Compound	Space group	Functional	Remark	Bulk/shear modulus ratio	Longitudinal sound velocity [km/s]	Shear-wave speed cs [km/s]	Debye velocity [km/s]	Debye temperature (ΘD) [K]	κ_min [W m-1 K-1]
Y5Si3H	P63/mcm	r²SCAN	metallic, and in good metals electrons carry most of the heat	1.33	5.99	3.67	4.06	433	0.96
Se4TeV	No. 12	r2SCAN+rVV10	metallic, and in good metals electrons carry most of the heat	1.77	3.28	1.86	2.07	212	0.46